Q: What does r2SCAN+U give for Sr6Ca2Mn5Fe3O24 [P2]?
A: The energy of formation is -2.40 eV/atom.

Task: estimate the DFT-r2SCAN result for monoclinic Ca2SnSbO6 [No. 11].
Answer: energy of formation -2.31 eV/atom

Q: What does r2SCAN+rVV10 give for cubic GaCm3Br3 [No. 221]?
A: The energy of formation is -1.31 eV/atom.

Task: estimate the r2SCAN+rVV10 result for orthorhombic Fr4IBr3 [No. 65].
Answer: energy of formation -1.87 eV/atom

Task: estimate the DFT-r2SCAN result for monoclinic Sc8CoAg2 [No. 8].
Answer: energy of formation -0.08 eV/atom

Q: What does DFT-r2SCAN give for tetragonal LaCeGe4 [No. 119]?
A: The energy of formation is -0.70 eV/atom.

Q: What does r2SCAN+rVV10 give for tetragonal Tl2ReOCl5 [No. 107]?
A: The energy of formation is -1.18 eV/atom.

Q: What does DFT-r2SCAN give for monoclinic V2Pd8Al [No. 12]?
A: The energy of formation is -0.38 eV/atom.

Task: estimate the r2SCAN+rVV10 result for triclinic C4H6N4O8 [No. 2].
Answer: energy of formation -0.19 eV/atom

Q: What does DFT-r2SCAN give for tetragonal UIr2Si2 [No. 139]?
A: The energy of formation is -0.98 eV/atom.

Task: estimate the r2SCAN+rVV10 result for C26H36Al2Cl6N2 [P-1].
Answer: energy of formation -0.29 eV/atom

Task: estimate the DFT-r2SCAN result for Ca2La3Sn3 [P63/mcm].
Answer: energy of formation -0.84 eV/atom

Q: What does DFT-r2SCAN give for VNi5Pt2 [Pbam]?
A: The energy of formation is -0.22 eV/atom.

Q: What does DFT-r2SCAN give for rhombohedral Na8CeO6 [No. 148]?
A: The energy of formation is -1.88 eV/atom.

Task: estimate the DFT-r2SCAN result for orthorhombic YScCr2B8 [No. 26].
Answer: energy of formation -0.71 eV/atom

Task: estimate the r2SCAN+U result for triplite-type Co2(PO4)F [No. 15].
Answer: energy of formation -2.12 eV/atom

Task: estimate the DFT-r2SCAN result for tetragonal Sc4Ni3Zn [No. 123].
Answer: energy of formation -0.43 eV/atom

Task: estimate the DFT-r2SCAN result for tetragonal Ag4Zn5Ga [No. 123].
Answer: energy of formation 0.01 eV/atom

Q: What does DFT-r2SCAN give for NaSrCdF6 [P312]?
A: The energy of formation is -2.81 eV/atom.

Task: estimate the r2SCAN+rVV10 result for rhombohedral LaAuSnS [No. 166].
Answer: energy of formation -1.24 eV/atom

Task: estimate the DFT-r2SCAN result for orthorhombic LaCu5Ga7 [No. 44].
Answer: energy of formation -0.27 eV/atom

Task: estimate the r2SCAN+rVV10 result for monoclinic RbCuPuCl5 [No. 15].
Answer: energy of formation -1.95 eV/atom

Task: estimate the r2SCAN+rVV10 result for trigonal tribarium diphosphide [No. 164].
Answer: energy of formation -1.23 eV/atom
Experiment gives Ba3P2 (phase not stated) a formation enthalpy of -118 kcal/mol (298 K).

Q: What does r2SCAN+rVV10 give for tetragonal SrSnSb [No. 129]?
A: The energy of formation is -0.72 eV/atom.

Q: What does DFT-r2SCAN give for tetragonal Y2IrAgC [No. 123]?
A: The energy of formation is -0.62 eV/atom.

Task: estimate the DFT-r2SCAN result for tetragonal Mg2Ru2P [No. 127].
Answer: energy of formation -0.47 eV/atom

Q: What does DFT-r2SCAN give for CaCoIr [Imma]?
A: The energy of formation is -0.27 eV/atom.

Q: What does r2SCAN+rVV10 give for K2NaYCl6 [P21/c]?
A: The energy of formation is -2.48 eV/atom.

Task: estimate the r2SCAN+U result for monoclinic NiRhO4 [No. 10].
Answer: energy of formation -0.85 eV/atom

Q: What does r2SCAN+rVV10 give for triclinic C12H20Ca2CuN6O22 [No. 2]?
A: The energy of formation is -0.89 eV/atom.

Q: What does DFT-r2SCAN give for trigonal K3AgCu2F9 [No. 164]?
A: The energy of formation is -2.28 eV/atom.

Task: estimate the DFT-r2SCAN result for La4Ni2C5 [Pmm2].
Answer: energy of formation -0.27 eV/atom